Calculated properties

formula; symmetry; case; theory; remark; result
layer of Br adatoms on the Si-terminated C49-TiSi₂(021) surface (a < c < b setting); -; 1.36 nm² cell; r2SCAN+rVV10//rev-vdW-DF2; "not checked against measurements; at best metastable in rev-vdW-DF2; may be far too high, as forms that rebuild the surface were set aside"; mean formation energy per adsorbate (11.1 per nm², against Br2(g)) -1.43 eV
isolated neutral P–P atom pair; -; lowest electronic state found, spin-unrestricted; scalar-relativistic MP2; unlike r2SCAN's; "net number of unpaired spins (0.4 Å apart) 4; net number of unpaired spins (0.5 Å apart) 0.00"
H interstitial near the amorphous Hf₀.₅Zr₀.₅O₂/amorphous SiO₂ interface; -; 1.3 Å into the amorphous SiO2 from interface 1, bonded to 1 O at charge +1, bonded to 1 Si at charge -1; hybrid DFT (HSE06); one site in one model; "net spin moment (charge state +1) 0.00 μB; length of the H atom's shortest bond, to O (charge state +1) 0.963 Å; intrinsic atomic orbital (IAO) charge of the H atom (charge state +1) 0.44 e"
5-coordinated surface site of ScF₃ (100); -; ligand transfer F* + SiCl2(CH3)2 → Cl* + SiFCl(CH3)2, which hands Cl to a top Sc atom (originally bonded to 5 F), 1.62 nm² cell; r2SCAN+rVV10; -; "Bader charge of the reacting Sc atom at the transition state 2.25 e; Bader charge of the reacting F atom at the transition state -0.80 e; Bader charge of the reacting Si atom at the transition state 2.89 e; Bader charge of the reacting Cl atom at the transition state -0.70 e"
solid Cu2(C6H8)(hfac)2 (C6H8 has SMILES C=CC#CCC); -; molecular crystal, space group Aea2, 4 formula units per primitive cell, an ordered model of a disordered crystal; r2SCAN-D4//rev-vdW-DF2; the same calculation in rev-vdW-DF2 missed its lab check on differences between like compounds; "static sublimation energy (no vibrations) 140.9 kJ/mol; sublimation enthalpy at 298 K (estimated as the static energy minus 2RT) 135.9 kJ/mol; D4 dispersion part of the static sublimation energy 82.6 kJ/mol"
bcc W(110) / MnP-type PtSi(010) junction; -; listed from the bottom up, matched at 14:3 surface cells, strained by up to 1.8%, each crystal's close-packed rows turned from the last one's by 6°; DFT (r2SCAN); "an idealized interface; a lower structure may exist"; "interlayer spacing (between the lower W and the upper PtSi) 2.21 Å; shortest W-Si distance (between the lower W and the upper PtSi) 2.47 Å; shortest W-Pt distance (between the lower W and the upper PtSi) 2.67 Å"
Cl on O's site in amorphous In-Ga-Zn oxide (In:Ga:Zn = 4:2:3); -; at an O site originally bonded to In at 2.10 Å, In at 2.11 Å, In at 2.18 Å, Fermi level at the conduction band minimum, against ½Cl2 and ½O2; DD-PBE0; "a learned potential made the glass; not checked against measurements; one site in one model; may include the glass's own relaxation"; formation energy (charge +1) 1.20 eV
reaction P2* → 2 P* on Al-terminated γ-TiAl(110); -; -; RPBE//rev-vdW-DF2; not checked against measurements; reaction energy (each species adsorbed separately) 0.16 eV
a free-standing (011) film of 8 cation layers cut from monoclinic (P21/c) HfO2; -; with 1 H2O taken up on each face per 37 Å² cell; r2SCAN on r2SCAN+rVV10 geometries; the same calculation in r2SCAN+rVV10 missed its lab check; "surface energy (mean of both faces, relative to the crystal and free H2O at 0 K) 0.74 J/m²; energy change from the bare film (per H2O taken up, negative if favorable) -2.357 eV"
Mo(110) slab with a p(2×1) array of O adatoms in threefold-coordinated hollows (½ monolayer); -; "surface Mo atom (bonded to H, O and 10 Mo; 1.2 Å below the adsorbate-free surface's top heavy atom) beside reacted H2S (split into SH (on Mo) and H (on Mo)), coverage 0.89 per nm²"; r2SCAN on r2SCAN+rVV10 geometries; other products may be lower; "Bader charge of Mo (ground state) 0.47 e; Bader charge of Mo (with the core hole, counting its charge) 0.02 e"
hydrolysis of Si(OSiH₃)F₂–OSiH₃ (a cluster mimicking SiO₂) at the Si–O bond promoted by H₂SO₄(aq); -; 3 further explicit waters, etchant at 1 mol/L, its parts already together, associative path; ωB97M-V/C-PCM//B3LYP-D4; this method missed its lab check; Gibbs energy of the product complex relative to the separated reactants (25 °C) 48.3 kJ/mol
bare Cu(100) substrate; -; ordered monolayer of the carboxylic acid C7H6O2 (R-COOH → RCOO* + ½ H2, R = phenyl), 4.51 molecules per nm², 2 per cell; rev-vdW-DF2; "this kind of calculation missed its lab check; such changes were mostly too negative"; change in work function on coating -1.40 eV
surface-bound Mo(HF)(NH)F on (001)-oriented, Mo/N-terminated beta-phase Mo₂N; -; -; rev-vdW-DF2; some starts fell apart, so it may be short-lived; N-H bond length within the adsorbate 1.02 Å
gas-phase dissociative ionization e⁻ + Ru(CO)(CNMe) → Ru(CNMe)⁺ + CO + 2 e⁻; -; CNMe: methyl isocyanide; CCSD(T)//ωB97X-D3(BJ); "not checked against measurements; a large triples correction; a ground state's spin is unsure"; thermochemical threshold energy at 0 K 8.38 eV
clean tungsten (110) surface; -; "reaction MoCl5 → MoCl4* + Cl* at a full inhibitor layer of thiophene (bound by thiophene → C4H4S*; 2.7 per nm²), 1.48 nm² cell, gas at 10 Pa"; transition-state theory on optB88-vdW//r2SCAN+rVV10; "not checked against measurements; from a constrained structure, not a true saddle; the adsorbed precursor is ionized, so this holds only at about one per cell; with estimated vibrations"; log10 of the rate constant of the reaction from the adsorbed state in s⁻¹ (400 °C) 4.9
non-crystalline Si₃N₄ functionalized with NH₂ at 4.3 groups/nm² and NH at 4.3 groups/nm²; -; "N atom (bonded to 2 C and Mo; 3.1 Å above the adsorbate-free surface's top heavy atom; one of 2 alike) of intact adsorbed Mo(NMe2)4, coverage 0.86 per nm²"; PBEsol ΔSCF on r2SCAN+rVV10 geometries; "not checked against measurements; one small patch, and a learned potential made the glass; the surface is metastable, as it has a lower form; partly dissociated, with a bond stretched by over 18%; a bond of the surface opens"; core-level N 1s binding-energy shift (relative to N bonded to 2 C and Mo in gaseous Mo(NMe2)4) -0.11 eV
α-Al₂O₃; -; pair made of a C dopant on an Al site and an Al vacancy, charge 0, spin 1, about C1 symmetry, nucleus: O with 3 Al at 1.87 to 1.94 Å, 5.09 Å from the atom with the most spin; hybrid DFT (HSE06); the ground state is unsure; net p spin on the atom (in its PAW sphere) 0.643 electrons
freestanding Hf₀.₅Zr₀.₅O₂ membrane with (110) faces and 6 cation layers, derived from the tetragonal P42/nmc polymorph; -; indexed on a 3.6 × 3.6 × 5.2 Å cell, Hf and Zr in alternate planes, at -1.5% biaxial strain, bare; LDA on r2SCAN+rVV10 geometries; "not checked against measurements; it may have no barrier to the lower form; only metastable"; "surface energy (mean of both faces, relative to the equally strained crystal) 2.11 J/m²; energy relative to the bulk monoclinic (P21/c) phase without strain 633.5 meV per cation; magnitude of the difference between its faces' vacuum levels 0.01 eV"
tetragonal PbTiO3; P4mm; interstitial C; DD-RSH-CAM; "a lower state may be missing; this method missed its lab check on levels"; emission width at 300 K (hole capture at charge +3) 0.79 eV
CoH(PF₃)₄* → Co(PF₃)₄* + H* on Al/Co-terminated CoAl(110); -; -; RPBE//rev-vdW-DF2; the reactant is unbound in this method, so this means little; activation barrier from the adsorbed reactant 0.82 eV
reaction CH2CH* → CH2C* + H* on Si-terminated ZrSi2(021) (axes c < a < b); -; -; r2SCAN+rVV10//rev-vdW-DF2; not checked against measurements; reaction energy (each species adsorbed separately) 0.33 eV
vapor-phase conversion of SiHCl₃ and Zn(C₂H₅)₂ into SiHCl₂CH₂CH₃ and Zn(C₂H₅)Cl by exchange of ligands; -; -; ωB97X-D3(BJ); -; "Si-Cl distance (reacting bond in the first reactant) 2.03 Å; Si-Cl Mayer bond order (reacting bond in the first reactant) 1.22; Hirshfeld charge on the Si in the first reactant 0.35 e; Zn-C distance (reacting bond in the second reactant) 1.96 Å; Zn-C Mayer bond order (reacting bond in the second reactant) 0.97; Hirshfeld charge on the Zn in the second reactant 0.48 e"
a-InGaZnO (In:Ga:Zn = 2:1:2); -; "In atom (neighbours O at 2.16, 2.20, 2.21 and 2.21 Å; nearest metal Zn at 3.07 Å; 1.97 Å from the defect) with the most spin in its sphere at an O vacancy (charge +1; the missing O was bonded to 3 In and 1 Zn; nearest metals In at 2.0 Å, Zn at 2.1 Å, In at 2.2 Å, In at 2.6 Å and Zn at 3.6 Å)"; DFT (r2SCAN); "a learned potential made the glass; this form is never the stable one in HSE06"; "net s spin on the atom (in its PAW sphere) 0.115 electrons; net p spin on the atom (in its PAW sphere) 0.088 electrons; net d spin on the atom (in its PAW sphere) 0.002 electrons"
dimerized Si(100)-(2×1) surface saturated with one H atom per dimer atom; -; (benzene)(1,3-cyclohexadiene)ruthenium adsorbed, 1.18 nm² cell, gas at 10 Pa; transition-state theory on HSE06-D3(BJ)//r2SCAN+rVV10; not checked against measurements; log10 of the equilibrium fractional coverage by the intact molecule, ignoring reactions (250 °C) -7.3